First-principles data

one-shot HSE06 on r2SCAN+rVV10 orbitals and geometries run on freestanding Hf0.5Zr0.5O2 membrane with (001) faces and 6 cation layers, derived from the monoclinic P21/c polymorph, Hf and Zr in alternate planes, 2×1 cell, bare, doped with 1 Ca for Hf and 1 O vacancy per 53 Å² cell, dopants in the outermost cation layer at the face with the lower vacuum level before doping (remark: the same calculation in r2SCAN+rVV10 missed its lab check) finished: segregation energy of Ca from the film's middle, negative if favorable = -1.959 eV per Ca